DFT results

We ran r2SCAN+SOC on Ga5In2As2Sb5 (No. 1) and found that its computed energy gap between occupied and unoccupied states is 0.036 eV.

We ran HSE on substitutional In on the Sn site (site 2 of 3) in ordered Sn0.3Ge0.1Si0.6 (No. 160) (1 in 12) and found that its computed energy gap between occupied and unoccupied states is 0.000 eV.